DFT results

| formula | space group | method | formation energy [eV/atom] |
|---|---|---|---|
| NaMg2AlS4 | Pmn21 | r²SCAN+rVV10 | -1.52 |
| CuTi2BSe2 | P3m1, No. 156 | r²SCAN | -0.76 |